{"compound": "Σ5 (310)[001] symmetric tilt GB in CsCl-type NiAl with P on Ni sites", "system": "1.29 solute atoms/nm²", "method": "RPBE", "remark": "not checked against measurements", "energy of segregation from the same kind of site in bulk NiAl to the most stable site (negative if bound) [eV]": -1.79}